Task: estimate the PET-OMat-S (machine-learned potential) result for the (1 0 0) surface of MoWSi₄ (molybdenum tungsten silicide) in Cmmm (9.0 Å thin film).
Answer: surface energy 2.03 J/m2

Q: What does rigid-ion Morse (force field) give for the (0 1 0) surface of MgZnO₂ (magnesium zinc oxide) in Cmmm (11.7 Å thin film)?
A: The surface energy is 2.92 J/m2.

Task: estimate the DFT (PBEsol) result for K₅Ba₂Sb₃ (potassium barium antimonide) in I4/mmm.
Answer: formation energy per atom -0.60 eV/atom

Q: What does DFT (PBE) give for the neutral point defect V_Sn (10-fold site) in intermetallic Pt₂Sn₃ in P6₃/mmc (30-site supercell) (remark: doubtful)?
A: The density of states within about 0.4 eV of the Fermi energy is 0.357 states/eV per atom.

Task: estimate the PBE+D3(BJ) result for BiSbTe3 in P2/m.
Answer: formation energy per atom -0.16 eV/atom

Task: estimate the vdW-DF-cx result for the (1 0 0) surface of Ga₃AsP₂ in Cmc2₁ (5.8 Å thin film) (remark: doubtful: it includes the strain energy of another functional's geometry).
Answer: surface energy 0.89 J/m2

Task: estimate the DFT (r2SCAN) result for the point defect N_O (next to 1 Hf and 1 Ti) in HfGeTi₂O₈ in P3 (4.17% N doping).
Answer: net μ_spin per cell 1 Bohr magnetons

Task: estimate the PET-OMat-S (machine-learned potential) result for the neutral point defect V_Na in pyrochlore NaSbO₃ (40-atom supercell, referenced to the pure elements).
Answer: formation energy 3.71 eV

Q: What does DFT (PBE) give for the (0 1 0) surface of CdSb (cadmium antimonide) in Pbca (8.4 Å thin film)?
A: The valence band maximum below the vacuum level is 4.45 eV.

Task: estimate the HSE06@PBE result for the (0 0 1) surface of theta-Al₂O₃ (5.5 Å thin film).
Answer: valence band maximum below the vacuum level 7.90 eV

Q: What does DFT (r2SCAN) give for the (1 0 0) surface of ZrTa₄C₅ (zirconium tantalum carbide) in C2/m (13.7 Å thin film) (remark: doubtful: it includes the strain energy of another functional's geometry)?
A: The surface energy is 3.66 J/m2.

Q: What does PBE+D3(BJ) give for a sheet of SnGeS2Se2 in P2/m (2 layers)?
A: The EA is 5.51 eV.

Q: What does DFT (LDA) give for In₇GaSe₈ (indium gallium selenide) in Pm (remark: doubtful: it includes the strain energy of another functional's geometry)?
A: The formation energy per atom is -0.47 eV/atom.

Task: estimate the WC result for the (110) surface of Fe2CoNi in P4/mmm (6.1 Å film) (remark: doubtful: it includes the strain energy of another functional's geometry).
Answer: surface energy 2.51 J/m2

Q: What does rev-vdW-DF2 give for a sheet of GeTiO3 in R-3 (1 layer)?
A: The theoretical E_g (direct) is 2.126 eV.

Q: What does DFT (PBEsol) give for the (101) surface of collapsed tetragonal CaFe2As2 in I4/mmm (7.3 Å film) (remark: doubtful)?
A: The nearest-neighbor distance averaged over all atoms is 2.395 Å, the distance between the top and bottom atomic planes of the slab is 6.457 Å and the shortest nearest-neighbor distance is 2.225 Å.